Calculated properties

| Compound | Symmetry | System | Theory | Remark | Result |
|---|---|---|---|---|---|
| NbCu2CoAl2 | Pmma | +1% uniaxial strain along [010] | DFT-PBEsol | - | density of electronic states g(E) within roughly 0.4 eV on either side of the Fermi level 0.577 states/eV per atom; energy difference ΔE with respect to the unstrained lattice 0.250 meV per atom; uniaxial stress (+ tensile, − compressive) 0.753 GPa |
| Zr2TiCo2Si3 | Cmc21, No. 36 | biaxial ε∥ = +2%, (001) plane | WC | - | density of electronic states g(E) within roughly 0.4 eV on either side of the Fermi level 0.804 states/eV per atom |
| ordered GaSb2P2.5As0.5 | P3m1, No. 156 | at the lattice parameters of Ga2Al4P5As | DFT-PBEsol | - | density of electronic states g(E) within roughly 0.4 eV on either side of the Fermi level 0.401 states/eV per atom |
| RuIn2 | P4/mmm, No. 123 | - | DFT-r2SCAN | - | density of electronic states g(E) within roughly 0.4 eV on either side of the Fermi level 0.451 states/eV per atom; GH 60.55 GPa; Hill-averaged Young's modulus 154.7 GPa; isotropic Poisson ratio (VRH) 0.278; vL (polycrystal) 4.759 km s⁻¹; polycrystalline shear wave velocity 2.640 km s⁻¹ |
| BaMoAsO6 | P-31m, No. 162 | - | DFT-r2SCAN | - | density of electronic states g(E) within roughly 0.4 eV on either side of the Fermi level 0.197 states/eV per atom; spin polarization near the Fermi level 97.31 %; maximum atom-resolved spin moment 0.887 μ_B; relative energy E_rel (reference: P312 ordering) 48.74 meV per atom |
| BeCu2GeSe4 | Ama2, No. 40 | - | r²SCAN-L | - | density of electronic states g(E) within roughly 0.4 eV on either side of the Fermi level 0.372 states/eV per atom |
| Sr2CaIrSe6 | P21/c, No. 14 | - | DFT-PBEsol | - | density of electronic states g(E) within roughly 0.4 eV on either side of the Fermi level 0.398 states/eV per atom |
| ZrNbC | P-3m1, No. 164 | at 5 GPa | DFT-HSE06 | - | density of electronic states g(E) within roughly 0.4 eV on either side of the Fermi level 0.406 states/eV per atom |
| TaW3S7Te | P3m1, No. 156 | - | r²SCAN+D3(BJ) | - | density of electronic states g(E) within roughly 0.4 eV on either side of the Fermi level 0.201 states/eV per atom; GH 38.76 GPa; Hill-averaged Young's modulus 95.29 GPa; elastic stiffness coefficient c11 227.7 GPa; elastic stiffness coefficient c12 55.85 GPa; elastic stiffness coefficient c13 9.82 GPa |
| NbSiC2 | P3m1, No. 156 | - | revTPSS | - | density of electronic states g(E) within roughly 0.4 eV on either side of the Fermi level 0.382 states/eV per atom |
| ordered Mo0.25W0.75Te2 | Pm, No. 6 | - | HSE12s | - | density of electronic states g(E) within roughly 0.4 eV on either side of the Fermi level 0.163 states/eV per atom |
| Hf4MoGa | P4/mcc, No. 124 | - | MN15-L | - | density of electronic states g(E) within roughly 0.4 eV on either side of the Fermi level 0.883 states/eV per atom |
| ordered Be2Hf0.25Ti0.75 | Fmmm, No. 69 | - | PBEsol+SOC | - | density of electronic states g(E) within roughly 0.4 eV on either side of the Fermi level 0.619 states/eV per atom |
| W2Mo2P5As3 | Cm | - | DFT-r2SCAN | - | density of electronic states g(E) within roughly 0.4 eV on either side of the Fermi level 0.193 states/eV per atom |
| FeSnPb | Ima2, No. 46 | FM state | rMS-RPBEl | - | density of electronic states g(E) within roughly 0.4 eV on either side of the Fermi level 0.598 states/eV per atom; spin polarization near the Fermi level -31.52 %; maximum atom-resolved spin moment 2.747 μ_B |
| MnSn6 | Cmcm, No. 63 | - | DFT-r2SCAN | - | density of electronic states g(E) within roughly 0.4 eV on either side of the Fermi level 0.530 states/eV per atom; spin polarization near the Fermi level -6.77 %; maximum atom-resolved spin moment 3.894 μ_B |
| Mo4Mn5CrCo2 | C2/m | - | DFT-HSE06 | - | density of electronic states g(E) within roughly 0.4 eV on either side of the Fermi level 0.661 states/eV per atom; GH 113.7 GPa; Hill-averaged Young's modulus 303.8 GPa; isotropic Poisson ratio (VRH) 0.337; vL (polycrystal) 6.915 km s⁻¹; polycrystalline shear wave velocity 3.432 km s⁻¹ |
| CoNi3Au2Sn8 | Pm, No. 6 | - | DFT-r2SCAN | - | density of electronic states g(E) within roughly 0.4 eV on either side of the Fermi level 0.353 states/eV per atom |
| Mn5Co6Zn | Cmmm | - | BEEF-vdW | - | density of electronic states g(E) within roughly 0.4 eV on either side of the Fermi level 0.830 states/eV per atom; spin polarization near the Fermi level 61.29 %; maximum atom-resolved spin moment 2.792 μ_B |
| Ba7Sb3N2 | I4/mmm, No. 139 | at 4.5 GPa | SG4 | - | density of electronic states g(E) within roughly 0.4 eV on either side of the Fermi level 0.421 states/eV per atom |
| Sn5Te7 | P-3m1, No. 164 | - | mBEEF | - | density of electronic states g(E) within roughly 0.4 eV on either side of the Fermi level 0.506 states/eV per atom |
| Hf6SiGe5 | C2, No. 5 | - | MS2 | - | density of electronic states g(E) within roughly 0.4 eV on either side of the Fermi level 0.334 states/eV per atom |
| Sc8BiSbTe6 | Fmm2 | -2% uniaxial strain along [010] | DFT-HSE06 | - | density of electronic states g(E) within roughly 0.4 eV on either side of the Fermi level 0.412 states/eV per atom |
| C26H12Br4GaS14 | P21/m | - | DFT (LDA) | - | density of electronic states g(E) within roughly 0.4 eV on either side of the Fermi level 0.057 states/eV per atom |
| Zn2V3MnO8 | R-3m, No. 166 | (0001) plane strained biaxially by +1.5%, remaining dimensions unchanged | DFT-r2SCAN | doubtful: the cells may be in different spin or electronic states, so their differences needn't come from the stated change | density of electronic states g(E) within roughly 0.4 eV on either side of the Fermi level 0.346 states/eV per atom |
| Cs2LiOsC6N6 | Fm-3m, No. 225 | - | PBEsol+SOC | - | density of electronic states g(E) within roughly 0.4 eV on either side of the Fermi level 0.301 states/eV per atom |
| NbMoSeTe3 | P-6m2, No. 187 | -0.75% axial strain in the [1-100] direction | BEEF-vdW | - | density of electronic states g(E) within roughly 0.4 eV on either side of the Fermi level 0.627 states/eV per atom; energy difference ΔE with respect to the unstrained lattice 0.447 meV per atom; uniaxial stress (+ tensile, − compressive) -0.660 GPa |
| ordered ZrPtSe2.5Te1.5 | Pm, No. 6 | -1.6% axial strain in the [100] direction | r²SCAN+rVV10 | - | density of electronic states g(E) within roughly 0.4 eV on either side of the Fermi level 0.215 states/eV per atom; energy difference ΔE with respect to the unstrained lattice 1.697 meV per atom; uniaxial stress (+ tensile, − compressive) -1.320 GPa |
| La2NiSn | Pnma, No. 62 | - | AM05 | - | density of electronic states g(E) within roughly 0.4 eV on either side of the Fermi level 0.812 states/eV per atom |
| Bi2Sn3P6 | R3m | - | DFT-r2SCAN | - | density of electronic states g(E) within roughly 0.4 eV on either side of the Fermi level 0.253 states/eV per atom |
| Au8InSn2 | C2/m, No. 12 | (001) plane strained biaxially by -2.25%, remaining dimensions unchanged | DFT-r2SCAN | - | density of electronic states g(E) within roughly 0.4 eV on either side of the Fermi level 0.297 states/eV per atom |
| TiAg | P4/mmm, No. 123 | - | rev-vdW-DF2 | - | density of electronic states g(E) within roughly 0.4 eV on either side of the Fermi level 1.243 states/eV per atom |